Computed values

MACE-MPA-0 (machine-learned potential) gives monoclinic Sn5GeSi3C3 [Cm, No. 8] a volume of 20.5 Å³ per atom.

SCAN+rVV10 gives ZrSnS2Te2 [P3m1] (+1.5% uniaxial strain along [11-20]) a theoretical band gap of 0.00 eV.

vdW-DF2 predicts that Cr3MnGa2 [P4mm] (remark: without LO-TO splitting) has a highest zone-center phonon of 349 cm⁻¹.

MS1 predicts that WRh [P4/nmm] (on the lattice of WAg) has a density of states within about 0.2 eV of the Fermi level of 0.941 states/eV per atom.

MS-PBEl predicts that trigonal CrAu2O2 [P-3m1, No. 164] (-1% (0001) biaxial strain) (remark: doubtful) has a density of states within about 0.2 eV of the Fermi level of 0.380 states/eV per atom.

PET-OMAD-S (machine-learned potential) gives trigonal HgMg2P2 [P3m1, No. 156] a shear modulus (Hill average) of 21.14 GPa, a Young's modulus (Hill average) of 57.07 GPa, an elastic constant C11 of 103.4 GPa, an elastic constant C12 of 62.32 GPa, an elastic constant C13 of 34.95 GPa and an elastic constant C33 of 101.3 GPa.

SevenNet-l3i5 (machine-learned potential) predicts that monoclinic OsRbCsO2F4 [Cm, No. 8] has a volume of 18.9 Å³ per atom.

PBEsol gives monoclinic K2HOCl [P21/m, No. 11] (-1% uniaxial deformation along [001]) a volume of 20.4 Å³ per atom.